Zn2Fe3RhO8 in R-3m, start: r²SCAN by spin-polarised G0W0@r2SCAN (with PBEsol+U's spin-orbit coupling added) -> G0W0 quasiparticle band gap including spin-orbit coupling (r2SCAN starting point) 2.04 eV, CBM spin splitting (G0W0+SOC, r²SCAN starting point) 0.00 eV, r2SCAN+G0W0+SOC separation between the conduction band edge and the lowest unoccupied d state 0.00 eV
cubic Sc-Ni-Al compound Sc3Ni6Al2 in #229 by r²SCAN -> mean E_vac for a set of vacancies 1.94 eV